We ran r²SCAN+rVV10 on Cl3 F3 Y2 (space group No. 187) and found that its formation enthalpy is -3.19 eV/atom. When Al1 Mo1 Ta1 Ti1 (space group No. 216) is calculated with EAM (force field), the G_Hill is 41.35 GPa, the E_VRH is 112.5 GPa, the C11 is 162.3 GPa, the C12 is 121.2 GPa, the C44 is 65.79 GPa and the isotropic Poisson ratio (VRH) is 0.361.